Computed values

monoclinic ZrO₂ (P2₁/c), C–Ga complex (CO–GaZr), charge 0, spin 1/2, on the O site with 3 Zr at a mean 2.09 Å, about C1 symmetry, nucleus: Ga with 3 O at 1.86 to 1.99 Å and 1 C at 1.92 Å, part of the defect, 1.92 Å from the atom with the most spin by DD-PBE0 on HSE06 geometries (remark: this charge is never the stable one) => quadrupole coupling eQVzz/h of ⁶⁹Ga -55.6 MHz, net spin on the atom (in its Voronoi cell) 0.006 electrons
Mg-substituted rocksalt BaO (1 Mg_Ba per 16-f.u. cell), stress σ = 0 by DFT-LDA (remark: not checked against measurements) => energy relative to 0.937 rock-salt BaO + 0.063 rock-salt MgO 96.4 meV per formula unit
(Li, Hf) co-doped layered hexagonal GaN with 4.17% Li and 8.33% Hf on the cation sites, layers held flat, 0 GPa, Ga₄₂Hf₄Li₂N₄₈ quasirandom supercell, single configuration by DFT-LDA (remark: not checked against measurements) => lattice constant a 3.321 Å, lattice constant c 4.631 Å
bare ZrN(100), ordered monolayer of the amine C12H27N (R-NH2 → RNH2*, R = dodecyl), 4.77 molecules per nm², 1 per cell by r²SCAN+rVV10 on rev-vdW-DF2 geometries (remark: not checked against measurements) => reaction energy per molecule (from the uncoated surface and the gas, negative if favourable) -1.90 eV, work function of the uncoated surface 2.28 eV
(0001)-oriented β-Si₃N₄ covered by NH₂ and NH species at respective areal densities of 6.0 and 6.0 per nm², etch step (*N)2(*NH)SiCl + HCl(g) + H2O(g) → (*N)(*NH)SiCl2 + *NH + H2O(g) (HCl breaking the Si-N back bond (to *N), with H2O as the proton's relay), periodic slab with a lateral area of 1.50 nm² by r²SCAN+rVV10 => zero-point correction to the transition-state energy (relative to the separated reactants) 0.21 eV, zero-point correction to the reaction energy (from the separated reactants to the separated products) 0.13 eV
H adatom on Mo(110) precovered with 12.5 CO per nm², simulation cell of 1.12 nm² in the surface plane by r²SCAN+rVV10//rev-vdW-DF2 (remark: the same calculation in rev-vdW-DF2 missed its lab check on clean surfaces) => formation energy (against H2(g)) -0.81 eV, change in adsorption energy from the clean surface (positive if weaker) 0.00 eV
pseudomorphic Si0.5Ge0.5 on Si(001), Ge atom (bonded to 1 Si at 2.41 Å and 2 Ge at 2.48 to 2.50 Å; 2.0 Å from the defect's centre; 6.1 Å into the Si0.5Ge0.5 from the interface) at a Si vacancy (charge -2; 4.9 Å into the Si0.5Ge0.5 from the interface) in a stack by HSE06 hybrid DFT (remark: one small model of the interface) => intrinsic-atomic-orbital (IAO) charge of Ge (ground state) -0.21 e
TMS-functionalized amorphous SiO₂ with 2.1 O-TMS groups/nm² and 2.1 OH groups/nm², etch step (*O)3Si(OH) + HCl(g) → (*O)3SiCl + H2O(g) (HCl replacing OH), Si site with initial Si-O bond lengths of 1.60, 1.61, 1.62 and 1.65 Å, cleavage of the 1.62 Å bond, 1.45 nm² surface cell by RPBE//r²SCAN+rVV10 (remark: not checked against measurements; one patch of a glass that a learned potential made; one site of one small amorphous model) => adsorption energy before reaction (negative if bound) 0.19 eV, reaction energy (from the separated reactants to the separated products) 0.52 eV, reaction energy (from the separated reactants to the adsorbed products, before desorption) 1.46 eV, desorption energy of the gaseous product -0.94 eV